trigonal CuAsSe (P-3m1) was studied in r²SCAN, where its Im ε_inter at ħω = 3 eV equals 7.7 and its Im ε_inter at ħω = 5 eV equals 7.2.
Within r²SCAN, monoclinic La4C2N5 (C2/m) is found to have a reflectivity for light of wavelength 450 nm of 25 %, a reflectivity for light of wavelength 550 nm of 23 %, a reflectivity for light of wavelength 633 nm of 26 % and a reflectivity for light of wavelength 650 nm of 26 %.